DFT results

Crystal  Symmetry  Case  Theory  ¹⁴N nuclear quadrupole coupling constant [MHz]  Voronoi spin population of the atom [electrons]
β-Si3N4  P63/m  interstitial N, charge 0, spin 1/2, about Cs symmetry, nucleus: N with 3 Si at 1.71 to 1.74 Å, 3.7 Å from the atom with the most spin, mean of 2 alike  r²SCAN on HSE06 geometries  -2.22  0.024